Simulation summary

Within PET-OMat-S (machine-learned potential), Ti₂Ru₄NiAl₃ (space group P4mm) is found to have a bulk modulus of 189 GPa.
GeSnO₃ (space group Pm-3m) was studied in DFT (PBEsol), where its formation energy equals -1.07 eV/atom.